compound & symmetry & case & functional & remark & ΔE_f [eV] \\
\hline
CdZn7Se2Te6 & Pmm2 & neutral Zn vacancy (site 2 of 5), 32-atom cell, from the pure elements & vdW-DF-C09 & doubtful: it includes the strain energy of another functional's geometry & 1.8 \\